First-principles data

Crystal; Space group; Method; Result; measured
PbBiFeS4; Imm2; r²SCAN; "density 5.98 g/cm³; energy above competing phases 60 meV/atom; cohesive energy 3.56 eV/atom"; -
TaFe4As2; P4_2/mnm; r²SCAN; "density 9.88 g/cm³; energy above competing phases 210 meV/atom; cohesive energy 4.65 eV/atom; states at Fermi level 0.65 per eV per atom"; -
K2Se3; Pnma; r²SCAN; "density 3.38 g/cm³; energy above competing phases -28 meV/atom; cohesive energy 2.81 eV/atom"; K2Se3 (Cmc21): density 3.31 g/cm³ (directly measured, not X-ray density)
AgMnF3; Pnma; r2SCAN+U; "density 5.41 g/cm³; energy above competing phases 19 meV/atom"; -